Calculated properties

At the r2SCAN level, Hf1 Si4 Ti1 Zr2 (Pm) (ε$_{biax}$ = -2% in the (001) plane) shows a V/N of 16.3 A^3/atom.
According to PET-OMat-S (machine-learned potential), Li2 Sr1 (Fd$\bar{3}$m) has a V/N of 32.3 A^3/atom.